With AM05, we obtain for Hf substituting for Sr in SrTa2O6 (Pnma) (1 in 4) (remark: doubtful) a total magnetic moment per cell of 0.451 μB and a largest single-site spin moment (m_max) of 0.084 μB. Calculations on trigonal Ga₆Sc₅YO₁₈ (P3) with r²SCAN yield a volume of 11.2 A^3/atom. With SG4, we obtain for monoclinic Hf₂S₃ (C2/m) an electronic DOS in a window of about ±0.2 eV centered on the Fermi energy of 0.405 states/eV per atom. With PBEsol+DMFT, we obtain for a neutral gold antisite on the vanadium site (Au_V) in tetragonal AuVHf₂C (P4/mmm) (30-atom cell) a max. long-lived d moment (PM state) of 1.087 μB and a max. instantaneous d moment of 2.037 μB.